Calculated properties

With MEAM (force field), we obtain for the (001) surface plane of MnCo2 (space group Cmcm) (3.9 Å thick film) a γ_surf of 1.69 J/m².
With BEEF-vdW, we obtain for the (010) surface plane of HgZn2O3 (space group Fdd2) (5.1 Å thick film) (remark: doubtful: it includes the strain energy of another functional's geometry) a γ_surf of 0.63 J/m².
With HSE06, we obtain for the (100) surface plane of Ag2Al2SSe3 (space group C2) (16.3 Å thick film) a γ_surf of 0.69 J/m².
With r2SCAN+SOC, we obtain for the (100) surface plane of Mg2Ag2In (space group P4/mbm) (3.8 Å thick film) a γ_surf of 0.86 J/m².
Calculations on the (11-20) surface of SrTiSn3 (space group P63/mmc) (6.9 Å film) with HISS (remark: doubtful: it includes the strain energy of another functional's geometry) yield a γ_surf of 1.07 J/m².
With MACE-MPA-0 (machine-learned potential), we obtain for the (110) surface of V2NiCu (space group P4/mmm) (7.0 Å film) a γ_surf of 2.12 J/m².
With PET-OMAD-S (machine-learned potential), we obtain for the (100) surface plane of ordered GaP0.4Sb0.6 (space group Imm2) (8.3 Å thick film) a γ_surf of 0.57 J/m².
Calculations on the (100) surface of HfAu5 (space group C2/m) (13.2 Å film) with PET-OMAD-S (machine-learned potential) yield a γ_surf of 1.30 J/m².
Calculations on the (010) surface plane of HfPtSi (space group P21/m) (5.8 Å thick film) with PBEsol yield a γ_surf of 2.48 J/m².
With SOGGA, we obtain for the (100) surface plane of Mg2ScZn (space group I4/mmm) (6.8 Å thick film) (remark: doubtful: it includes the strain energy of another functional's geometry) a γ_surf of 1.24 J/m².
With PBEsol, we obtain for the (11-20) surface of MgPbSSe (space group P-6m2) (3.9 Å film) a γ_surf of 0.24 J/m².
With CHGNet 0.3.0 (machine-learned potential), we obtain for the (110) surface plane of MnNi2Zn (space group Fm-3m) (4.0 Å thick film) a γ_surf of 1.12 J/m².